Simulation summary

tetragonal In2AuZr (P4/mmm) was studied in MACE-MPA-0 (machine-learned potential), where its GH equals 44.31 GPa, its VRH Young's modulus equals 115.4 GPa, its C11 equals 133.8 GPa, its C12 equals 70.63 GPa, its C13 equals 79.76 GPa and its C33 equals 149.9 GPa.